Compound & Symmetry & System & Functional & Remark & Relaxed work of separation W$_{sep}$ (both surfaces combined) [J/m2] \\
\hline
aluminum & Fm$\bar{3}$m, no. 225 & (111) cleavage with H occupying interstitial sites on the fracture plane, 1 H per primitive in-plane unit cell (planar density 14.52 × 10¹⁴ cm⁻²), electrically neutral cell, fracture plane between layers originally 2.30 Å apart & r2SCAN+rVV10 on r2SCAN geometries & not checked against measurements; the guests by themselves already part the crystal & 1.324 \\